DFT results

r²SCAN run on rhombohedral FeCo3S8 (R-3) finished: crystal density = 4.89 g/cc, cohesive energy = 4.00 eV per atom, density of states at the Fermi energy = 0.304 per eV per atom
GGA-PBE run on monoclinic SnNa4O3 (Cc) finished: crystal density = 3.10 g/cc, cohesive energy = 3.50 eV per atom
r²SCAN run on LiDyO2 (Pnma) finished: crystal density = 6.76 g/cc, formation energy with respect to competing phases = -11 meV atom⁻¹
r²SCAN+D4 run on rhombohedral ZnCN2 (zinc cyanamide) (R-3m) finished: crystal density = 4.18 g/cc
r²SCAN run on orthorhombic TaPaO5 (Pmma) finished: crystal density = 8.22 g/cc, formation energy with respect to competing phases = 41 meV atom⁻¹, cohesive energy = 7.53 eV per atom
r²SCAN run on Mn2NiGaC (P4/mmm) finished: crystal density = 7.04 g/cc, formation energy with respect to competing phases = 114 meV atom⁻¹, cohesive energy = 4.44 eV per atom, density of states at the Fermi energy = 0.54 per eV per atom
r²SCAN run on hexagonal Ga3CrSc2 (P63/mmc) finished: crystal density = 5.65 g/cc, formation energy with respect to competing phases = 21 meV atom⁻¹, cohesive energy = 3.87 eV per atom, density of states at the Fermi energy = 0.24 per eV per atom
r²SCAN run on tetragonal NbSiSe (P4/nmm) finished: crystal density = 5.80 g/cc, formation energy with respect to competing phases = 26 meV atom⁻¹, cohesive energy = 5.30 eV per atom, density of states at the Fermi energy = 0.36 per eV per atom
r²SCAN run on tetragonal Ga4Eu (I4/mmm) finished: crystal density = 7.09 g/cc, formation energy with respect to competing phases = -41 meV atom⁻¹, cohesive energy = 3.21 eV per atom, density of states at the Fermi energy = 0.27 per eV per atom
r²SCAN run on KTi4O8 (I4/m) finished: crystal density = 3.91 g/cc, formation energy with respect to competing phases = 3 meV atom⁻¹, cohesive energy = 6.45 eV per atom, density of states at the Fermi energy = 0.33 per eV per atom
r²SCAN run on orthorhombic FeGe2S5 (Ccc2) finished: crystal density = 2.22 g/cc, formation energy with respect to competing phases = 72 meV atom⁻¹, cohesive energy = 3.77 eV per atom
r²SCAN+rVV10 run on orthorhombic NbI2BrCl (Pmmm) finished: crystal density = 4.75 g/cc, formation energy with respect to competing phases = 43 meV atom⁻¹, cohesive energy = 3.43 eV per atom
r²SCAN run on hexagonal MnNbAs (P-62m) finished: crystal density = 8.14 g/cc, formation energy with respect to competing phases = 9 meV atom⁻¹, cohesive energy = 4.70 eV per atom, density of states at the Fermi energy = 0.47 per eV per atom
r²SCAN+D4 run on triclinic GaGe2Br7 (P-1) finished: crystal density = 3.95 g/cc, formation energy with respect to competing phases = 5 meV atom⁻¹
r²SCAN run on Sr2SiS4 (Ama2) finished: crystal density = 3.10 g/cc, formation energy with respect to competing phases = 21 meV atom⁻¹, cohesive energy = 4.67 eV per atom; vs experiment: Sr2SiS4 (monoclinic, P21/m): density = 3.18 g/cm³ (direct density measurement)
r²SCAN run on monoclinic NiTeO4 (P2/c) finished: crystal density = 6.44 g/cc, formation energy with respect to competing phases = 10 meV atom⁻¹, cohesive energy = 4.16 eV per atom
r²SCAN+U+rVV10 run on trigonal TiMn2Br6 (P-31m) finished: crystal density = 4.36 g/cc, formation energy with respect to competing phases = -1 meV atom⁻¹
r²SCAN+rVV10 run on hexagonal K2Se2 (potassium diselenide) (P-62m) finished: crystal density = 2.90 g/cc, formation energy with respect to competing phases = -19 meV atom⁻¹, cohesive energy = 2.92 eV per atom
r²SCAN+U run on rhombohedral CrAlBi2O6 (R3) finished: crystal density = 8.52 g/cc, formation energy with respect to competing phases = 39 meV atom⁻¹
GGA-PBE run on tetragonal NiCs2Cl4 (I4/mmm) finished: crystal density = 3.61 g/cc, formation energy with respect to competing phases = 33 meV atom⁻¹, cohesive energy = 3.14 eV per atom
r²SCAN run on cubic InRh2Lu (Fm-3m) finished: crystal density = 11.89 g/cc, cohesive energy = 5.28 eV per atom, density of states at the Fermi energy = 0.22 per eV per atom
r²SCAN+rVV10 run on tetragonal PtRb2Cl5 (P4/mmm) finished: crystal density = 3.83 g/cc, formation energy with respect to competing phases = 38 meV atom⁻¹, cohesive energy = 3.35 eV per atom, density of states at the Fermi energy = 0.05 per eV per atom
r²SCAN+rVV10 run on rhombohedral TcAg2Br6 (R-3) finished: crystal density = 5.49 g/cc, formation energy with respect to competing phases = -14 meV atom⁻¹, cohesive energy = 2.95 eV per atom
r²SCAN+U run on BiCrIrO6 (P312) finished: crystal density = 8.17 g/cc
r²SCAN run on Tl4V2O7 (P-3m1) finished: crystal density = 7.21 g/cc, formation energy with respect to competing phases = -18 meV atom⁻¹, cohesive energy = 4.76 eV per atom; vs experiment: Tl4V2O7 (phase not stated): density = 8.21 g/cm³ (292 K)
r²SCAN run on tetragonal MoMn2Ge (I4/mmm) finished: crystal density = 8.11 g/cc, cohesive energy = 4.04 eV per atom, density of states at the Fermi energy = 0.506 per eV per atom
r²SCAN+rVV10 run on delta-cesium lead iodide finished: crystal density = 5.39 g/cc, formation energy with respect to competing phases = -22 meV atom⁻¹, cohesive energy = 2.84 eV per atom
r²SCAN+U run on orthorhombic RuTiRb4O6 (Amm2) finished: crystal density = 4.56 g/cc, formation energy with respect to competing phases = 37 meV atom⁻¹
r²SCAN run on TaVP (Pnma) finished: crystal density = 10.55 g/cc, formation energy with respect to competing phases = -69 meV atom⁻¹, cohesive energy = 6.25 eV per atom, density of states at the Fermi energy = 0.57 per eV per atom
r²SCAN run on rhombohedral Hf2LiN2Cl2 (R-3m) finished: crystal density = 6.93 g/cc, cohesive energy = 5.63 eV per atom, density of states at the Fermi energy = 0.23 per eV per atom
r²SCAN run on NbNiB2 (Pnma) finished: crystal density = 7.48 g/cc, cohesive energy = 6.53 eV per atom, density of states at the Fermi energy = 0.43 per eV per atom
r²SCAN run on cubic Ga7Ni3 (Im-3m) finished: crystal density = 7.54 g/cc, cohesive energy = 3.69 eV per atom, density of states at the Fermi energy = 0.21 per eV per atom